Computed values

HSE06 with spin-orbit coupling where it matters, averaged at 300 K, over all directions gives Mg2InPSe2 (Imm2) an avg. mh* at the HSE06 level of 0.94 mₑ.
HSE06 with spin-orbit coupling where it matters, averaged at 300 K, over all directions predicts that CH3NH3TlGe2Cl6 (P1) (carriers: holes) has an avg. mh* at the HSE06 level of 0.87 mₑ.
HSE06 with spin-orbit coupling where it matters, averaged at 300 K, over all directions predicts that CaHfN2 (P4/nmm) has an avg. mh* at the HSE06 level of 0.72 mₑ.
HSE06 with spin-orbit coupling where it matters, averaged at 300 K, over all directions predicts that CaMgSbBr (P63mc) has an avg. mh* at the HSE06 level of 0.42 mₑ.
HSE06 with spin-orbit coupling where it matters, averaged at 300 K, over all directions gives TmAuS2 (R-3m) (remark: without spin-orbit coupling) an avg. mh* at the HSE06 level of 0.55 mₑ.
HSE06 with spin-orbit coupling where it matters, averaged at 300 K, over all directions gives Zn2Be4SeS5 (Cm) an avg. mh* at the HSE06 level of 0.67 mₑ.
HSE06 with spin-orbit coupling where it matters, averaged at 300 K, over all directions predicts that CdBeSe2 (Pna21) has an avg. mh* at the HSE06 level of 0.71 mₑ.
HSE06 with spin-orbit coupling where it matters, averaged at 300 K, over all directions predicts that Mg5Zn2AlSbTe7 (Pmm2) (carriers: holes) has an avg. mh* at the HSE06 level of 0.44 mₑ.
HSE06 with spin-orbit coupling where it matters, averaged at 300 K, over all directions predicts that ZnAl2As2Te (Pmn21) has an avg. mh* at the HSE06 level of 0.43 mₑ.
HSE06 with spin-orbit coupling where it matters, averaged at 300 K, over all directions gives Ag4SnGe3P4H12I8Br4 (P1) (carriers: holes) an avg. mh* at the HSE06 level of 0.53 mₑ.
HSE06 with spin-orbit coupling where it matters, averaged at 300 K, over all directions predicts that MgAl4As4Te (P21) (carriers: holes) has an avg. mh* at the HSE06 level of 0.62 mₑ.
HSE06 with spin-orbit coupling where it matters, averaged at 300 K, over all directions gives AgBe2AlTe4 (I-4) an avg. mh* at the HSE06 level of 0.49 mₑ.